Within r²SCAN, Pd2Au2Zn7 (space group C2/m) is found to have a D(EF) with spin-orbit interaction of 0.26 per eV per atom.
Within r2SCAN+rVV10, Sr2BiGeSe5 (space group Cmc2_1) is found to have a D(EF) with spin-orbit interaction of 0.12 per eV per atom.